DFT results

compound	symmetry	case	functional	remark	result
aluminium nitride	P6<sub>3</sub>mc, no. 186	wurtzite structure, in shear on (11-22) along [11-2-3], other stresses relaxed	RPBE	not checked against measurements	engineering shear strain at the peak stress 14.7 %
amorphous In-Ga-Zn oxide (In:Ga:Zn = 1:4:1)	-	O atom (bonded to 1 In and 2 Ga; 3.40 Å from the defect) at interstitial H (charge +1; as a hydroxyl; nearest metals Ga at 2.5 Å, Zn at 2.5 Å, In at 3.0 Å, Ga at 3.4 Å and In at 3.4 Å)	LAK on r2SCAN geometries	such values missed their lab check; a learned potential made the glass	quadrupole coupling C_Q of ¹⁷O 4.05 MHz
Cu	Fm-3m	W-N pair (W on Cu's site and interstitial N), 108-site supercell, 1.86 Å apart, sharing 4 host neighbours, N beside 5 Cu	r²SCAN	-	shortest N-Cu distance 1.93 Å
surface decomposition of C<sub>2</sub>H<sub>5</sub>* to C<sub>2</sub>H<sub>4</sub>* + H* on the Al termination of Al<sub>3</sub>Ti(110)	-	-	rev-vdW-DF2	not checked against measurements	reaction energy (each species adsorbed separately) 0.53 eV